PET-MAD-S 1.6 (machine-learned potential) gives In2TaTi3C2 [P3m1] a Hill-averaged shear modulus G_H of 86.43 GPa, an isotropic Young's modulus in the Voigt–Reuss–Hill (VRH) scheme of 210.5 GPa, a C11 of 247.3 GPa, a C12 of 75.23 GPa, a C13 of 59.42 GPa and a C33 of 237.7 GPa.
DFT-LDA predicts that NbPd [Pmma] has a DOS near E_F (about ±0.2 eV) of 0.951 states/eV per atom and a mean Fermi velocity ⟨v_F⟩ of 3.736 10⁵ m/s.
hybrid DFT (HSE06) gives Ga2InSb3 [C2221] a calculated band gap of 0.50 eV.
PET-OMAD-S (machine-learned potential) predicts that Zn4Cu2Mg [I4/mmm] has a bulk modulus of 95 GPa.
DFT (r2SCAN) gives Cd2ZnSSe2 [Imm2] (remark: doubtful) a static k value of 9.8.
DFT (r2SCAN) predicts that AgZn2GaSe4 [I-42m] has a lowest zone-center optical phonon frequency (negative if imaginary) of 45.93 cm^-1, an average lattice thermal conductivity at 300 K of 3.535 W m⁻¹ K⁻¹, a phonon thermal conductivity κ_ph in the plane normal to c at 300 K of 3.582 W m⁻¹ K⁻¹, a c-axis κ_lat at 300 K of 3.441 W m⁻¹ K⁻¹ and an orientation-averaged phonon thermal conductivity at 300 K for isotopically pure material of 3.575 W m⁻¹ K⁻¹.
DFT (PBEsol) gives Mg4SSe2Te [P-4m2] (-1.6% uniaxial strain along [110]) (remark: without LO-TO splitting) a highest-frequency Γ mode without LO–TO splitting of 338 cm^-1.
r2SCAN+SOC predicts that GeC [P42/mnm] (on the lattice of SiC) has a calculated band gap of 2.39 eV.
DFT (PBEsol) gives SnPd5 [R32] a lowest zone-center optical phonon frequency (negative if imaginary) of 75.64 cm^-1.
hybrid DFT (HSE06) predicts that OsBeGe [I4mm] has a conduction-band effective mass of 0.45 mₑ.
PET-OMAD-S (machine-learned potential) gives VRu2Si [P4/mmm] a Hill-averaged shear modulus G_H of 127.6 GPa, an isotropic Young's modulus in the Voigt–Reuss–Hill (VRH) scheme of 330.1 GPa, a C11 of 418.6 GPa, a C12 of 180.0 GPa, a C13 of 203.8 GPa and a C33 of 386.2 GPa.
GFN1-xTB (tight binding) gives wurtzite GaP ((10-10)-plane biaxial strain: +1.5%) a strain-induced change in total energy of 4.395 meV atom⁻¹ and an avg. in-plane stress (+ = tension) of 2.041 GPa.
DFT (PBEsol) gives Ba2SrZrAl2O9 [P-3m1] a C33 of 263.4 GPa, a C44 of 77.22 GPa, a highest zone-center phonon frequency of the computed cell of 728.4 cm^-1, an alloy formation enthalpy from the P-3m1 parent compounds Sr3ZrAl2O9 and Ba3ZrAl2O9 of 1.746 meV atom⁻¹, a Poisson's ratio ν_H in the Hill approximation of 0.277 and a longitudinal wave speed c_L in a polycrystal of 6.705 km s⁻¹.
DFT (r2SCAN) gives AlGa2AsSb2 [P3m1] (under uniaxial strain of +1.5% in the [0001] direction) a lowest zone-center optical phonon frequency (negative if imaginary) of 48.29 cm^-1.
CHGNet 0.3.0+D3(BJ) (machine-learned potential) predicts that CdPb2I6 [P-31m] (pressure: 3 GPa) (remark: doubtful: it relaxed to a cell whose proportions differ from the given one's by over 8%) has a lowest zone-center optical phonon frequency (negative if imaginary) of 25.79 cm^-1.
GLLB-SC gives MgZnO2 [R3m] (-1% biaxial strain in the (0001) plane) a conduction-band effective mass of 0.33 mₑ.